1. PbSiGe2 (P3m1): MACE-MPA-0 (machine-learned potential) shear modulus (Hill average) 19.96 GPa, Young's modulus (Hill average) 53.18 GPa, elastic constant C11 81.73 GPa, elastic constant C12 40.46 GPa, elastic constant C13 35.87 GPa, elastic constant C33 86.65 GPa
2. Mg2Pb (Fm-3m): DFT (LDA) shear modulus (Hill average) 26.05 GPa, Young's modulus (Hill average) 64.84 GPa, elastic constant C11 72.43 GPa, elastic constant C12 27.31 GPa, elastic constant C44 28.67 GPa, Poisson's ratio (Hill average) 0.245; vs experiment: shear modulus 28.3 GPa, Young's modulus 68.2 GPa, C11 71.7 GPa, C12 22.1 GPa, C44 30.9 GPa, Poisson's ratio 0.21